With DFT (r2SCAN), we obtain for Ba13Ir2Cd4 (space group Immm, No. 71) a largest site-resolved magnetic moment of 0.23 μB, a magnetization of 0.04 T and an energy of the lowest non-ferromagnetic order relative to the ferromagnetic state of 295 meV per magnetic atom. Calculations on Cs2NiO3 (space group Immm, No. 71) with DFT (r2SCAN) (remark: the magnetic order is undecided) yield a largest site-resolved magnetic moment of 1.08 μB, a magnetization of 0.23 T, a modulus of the electron spin polarization P(EF) of 79 % and an energy of the lowest non-ferromagnetic order relative to the ferromagnetic state of 0.0 meV per magnetic atom. With hybrid DFT (HSE06), we obtain for KTaO2 (space group R-3m) a calculated band gap of 2.19 eV. Calculations on Ti2ZnN (space group P63/mmc) with DFT (PBE) yield a density ρ of 5.49 g/cm^3, an energy above the convex hull of competing phases of 29 meV atom⁻¹, an E_coh of 5.27 eV atom⁻¹ and a N(EF) of 0.53 per eV per atom. With DFT (PBEsol), we obtain for KBaTa2S6 (space group P-3m1, No. 164) an E_f of -1.37 eV atom⁻¹. Calculations on Mn5GaO8 (space group I-4m2, No. 119) with DFT (r2SCAN) yield a V/N of 11.0 Å³ per atom. Calculations on Ba2Zn4BiAs3 (space group P21/m, No. 11) with hybrid DFT (HSE06) yield a calculated lowest direct bandgap of 0.30 eV. With DFT (r2SCAN), we obtain for SrLa2Mg2Sn3 (space group P4/mmm, No. 123) an E_f of -0.62 eV atom⁻¹. Calculations on Na2(NO2)(NO3) (space group P1, No. 1) with DFT (r2SCAN) yield an E_f of -0.94 eV atom⁻¹. With DFT (r2SCAN), we obtain for Pr6Fe13In (space group I4/mcm, No. 140) (remark: 4f levels left out) a calculated band gap of 0.00 eV. Calculations on Na4NiFe3O8 (space group C2/m, No. 12) with DFT (r2SCAN) yield a largest site-resolved magnetic moment of 3.90 μB, a magnetization of 0.42 T and an energy of the lowest non-ferromagnetic order relative to the ferromagnetic state of -19 meV per magnetic atom. Calculations on cobalt manganite (CoMn2O4) (space group Cm, No. 8) with r2SCAN+rVV10 yield a largest site-resolved magnetic moment of 3.78 μB and a magnetization of 0.48 T. In experiments on CoMn2O4 (spinel), the saturation moment per atom is 0.014 μB (4 K).